compound, symmetry, system, method, remark, result, experimental value
BaNi2Hf2O8, R-3, -, r2SCAN, -, largest single-site spin moment (m_max) 1.030 Bohr magnetons, -
CrNbCSi, "R3m, #160", -2.4% biaxial strain parallel to (0001), PBEsol, -, net magnetic moment μ 0.01 μB per atom, -
LiCr₂InF₈, "I422, #97", ferromagnetic (101) planes stacked antiferromagnetically, revPBE, -, largest single-site spin moment (m_max) 3.451 Bohr magnetons, -
tetragonal scheelite KO₄I, -, -, PBE, doubtful, avg. NN distance r_NN 1.978 angstrom, -
rock-salt zinc(II) oxide, "Fm3̄m, #225", -, LDA, -, theoretical energy gap 1.11 eV, ZnO (P63mc): band gap 3.3 eV (298 K)
Sr₂TiRuO₆, "P4/mmm, #123", -, PBE, -, volume per atom 12.3 Å3/atom, -
YInAlN₃, "P3m1, #156", -, PBE, -, elastic stiffness constant C33 361.9 GPa; elastic stiffness constant C44 79.08 GPa; hole effective mass (harmonic mean over directions) 0.722 m₀, -
ordered Zr₀.₅Ti₀.₅H, "Pmmm, #47", -, r2SCAN, -, density of states within about 0.2 eV of the Fermi energy 0.466 states/eV per atom; Fermi-surface average of v_F 3.303 10⁵ m/s, -
Ba₂ZrSnO₆, "P4/mmm, #123", -, PBEsol, -, volume per atom 14.3 Å3/atom, -
ordered Mg₀.₂₅Cd₀.₅Zn₀.₂₅Se, "Amm2, #38", -, PET-OMat-S (machine-learned potential), -, volume per atom 27.5 Å3/atom, -
TiTaSi₂, "P4/mmm, #123", -, PET-OMat-S (machine-learned potential), -, lowest zone-center optical phonon frequency (negative if imaginary) -70.63 cm-1, -
ZrSnS₃Te, "P3m1, #156", "under biaxial strain of -1.5% in the (0001) plane, other dimensions fixed", LDA, -, theoretical energy gap 0.00 eV, -
HfZrSi₃, "Cc, #9", "under biaxial strain of -3.6% in the (001) plane, other dimensions fixed", PBE, -, theoretical energy gap 0.00 eV, -
Cu₂NiTe₃, "P6̄m2, #187", -, PBE, -, ρ 6.340 g/cm³; avg. NN distance r_NN 2.527 angstrom; lattice parameter along the a axis 4.276 angstrom; unit-cell edge length c 18.81 angstrom; avg. 1NN shell distance (Te site) 2.592 angstrom, -
CeAg2Ga2, I4/mmm, -, SCAN, -, largest single-site spin moment (m_max) 0.872 Bohr magnetons, -
wurtzite zinc(II) selenide, -, -, MACE-MPA-0 (machine-learned potential), -, elastic stiffness constant C44 22.21 GPa; Poisson's ratio (Voigt–Reuss–Hill average) 0.308; longitudinal wave speed c_L in a polycrystal 4.306 km/s; polycrystalline transverse sound velocity 2.269 km/s; Debye temperature Θ_D from the average sound velocity 262.5 K, "ZnSe (F-43m): Poisson's ratio 0.28 (polycrystal, CVD), longitudinal speed of sound 4.27 km/s (298 K), transverse speed of sound 2.46 km/s, Debye temperature 271.7 K (calorimetric, extrapolated to 0 K)"
YScSi2O7, C2, +2% biaxial strain in the (010) plane, PBEsol, -, avg. in-plane stress (+ = tension) 5.155 GPa, -
Mo, Im-3m, -, MACE-MPA-0 (machine-learned potential), -, B_0 307 GPa, bulk modulus 273 GPa (bcc)
Ca₂ScNbO₆, "Pmm2, #25", -, PBEsol, doubtful, CBM effective mass 0.97 m₀, -
Al₃PAs₂, "I4̄m2, #119", -, LDA, -, lowest zone-center optical phonon frequency (negative if imaginary) 92.36 cm-1, -
Pt2Ni2GeSi3, Pm, -, SevenNet-0 (machine-learned potential), -, volume per atom 14.2 Å3/atom, -
Sc4InN5, Immm, +3% biaxial strain in the (001) plane, r2SCAN, -, lattice parameter along the a axis 3.315 angstrom; lattice parameter b 4.680 angstrom; unit-cell edge length c 15.81 angstrom; ρ 4.937 g/cm³; avg. NN distance r_NN 2.269 angstrom; minimum first-shell distance around N 2.240 angstrom, -
Pd₃Au₃Sn₂, "R3̄m, #166", -, PBEsol, -, density of states within about 0.2 eV of the Fermi energy 0.403 states/eV per atom, -
HfO2, P42/nmc, -, GW (G₀W₀@PBE), -, theoretical energy gap 6.15 eV, "HfO2 (monoclinic, P21/c): band gap 5.7 eV"
LiCu₃Al₄O₈, "C2, #5", -1.5% biaxial strain parallel to (010), PBEsol, -, lattice parameter along the a axis 7.337 angstrom; lattice parameter b 7.697 angstrom; unit-cell edge length c 6.298 angstrom; ρ 4.048 g/cm³; avg. NN distance r_NN 1.797 angstrom; minimum first-shell distance around Cu 1.881 angstrom, -
Mo₂Al, "I4/mmm, #139", -, rVV10, doubtful: it includes the strain energy of another functional's geometry, formation energy per atom -0.13 eV per atom, -
Li₂Ca, "Fd3̄m, #227", -, MACE-MPA-0 (machine-learned potential), -, B_0 12 GPa, -
ordered Ba₀.₅Sr₀.₅ZrO₃, "Cmcm, #63", +0.8% biaxial strain parallel to (001), PBE, -, E_strained − E_unstrained 1.622 meV per atom; avg. in-plane stress (+ = tension) 2.328 GPa, -
TlSrLaWO₆, "F4̄3m, #216", -, PET-OMat-S (machine-learned potential), -, lowest zone-center optical phonon frequency (negative if imaginary) -146.9 cm-1, -
Co₂NiCu, "R3m, #160", +2.4% biaxial strain parallel to (101̄0), r2SCAN, -, density of states within about 0.2 eV of the Fermi energy 0.829 states/eV per atom; Fermi-surface average of v_F 3.484 10⁵ m/s; spin polarisation of the electronic states near the Fermi level -66.91 %; largest single-site spin moment (m_max) 1.876 Bohr magnetons, -
ordered Sc₀.₅In₀.₅N, "P3m1, #156", -, PBEsol, -, Voigt–Reuss–Hill shear modulus 46.82 GPa; E_Hill 126.3 GPa; elastic stiffness constant C11 224.4 GPa; elastic stiffness constant C12 124.1 GPa; elastic stiffness constant C13 106.7 GPa, -
Si₇C₃Ge₄, "R3m, #160", -1% biaxial strain parallel to (0001), GFN1-xTB (tight binding), -, density of states within about 0.4 eV of the Fermi energy 0.115 states/eV per atom, -